First-principles data

[PET-MAD-S 1.6 (machine-learned potential)] (010) Mg2Ir2Al surface (space group No. 71), 8.3 Å film: surface energy per unit area = 2.28 J/m2